an SnS-type monolayer of SnGeSSe (Ge and S above, Sn and Se below), relaxed from a polar start
functional: LDA
remark: not checked against measurements
cation effective charge over the full polar displacement: 4.6 e

single layer of SnS-type PbGeSSe with Ge and S in the upper sublayer and Pb and Se in the lower sublayer, polar initial guess, then relaxed
functional: r2SCAN+rVV10
remark: not checked against measurements; another form is lower than the polar one
cation effective charge over the full polar displacement: 4.1 e

one monolayer of PbGeS₂ in the SnS structure type, oriented with Ge,S above and Pb,S below, polar initial guess, then relaxed
functional: LDA
remark: not checked against measurements
cation effective charge over the full polar displacement: 4.5 e